## a free-standing (100) film of 6 cation layers cut from polar orthorhombic (Pca21) ZrO2, polar axis c, 1×2 cell, bare, doped with 1 Sn for Zr per 51 Å² cell, dopants in the outermost cation layer
PBEsol on r2SCAN+rVV10 geometries results
remark: not checked against measurements; the doped film is only metastable
solution energy (taking up rutile SnO2 and giving off monoclinic ZrO2): -0.073 eV per Sn
change on doping in the vacuum-level step (face near the dopants minus far face): -0.09 eV